DFT results

HSE06 run on ScCu4Cd (space group F-43m), on the lattice of ScCu4In finished: DOS within ~0.2 eV of E_F = 0.378 states/eV per atom